Hf8Ni6CuAu (Cm) / r²SCAN+rVV10 (remark: doubtful: it includes the strain energy of another functional's geometry) / ΔH_mix relative to Hf4Ni3Au (Pm) and Hf4Ni3Cu (Pm) -0.565 meV/atom